Calculated properties

[r2SCAN+rVV10] monoclinic ordered KTe0.5Se1.5 (space group #14): band centre from the valence band top (filled shells, Se 4p) = -1.18 eV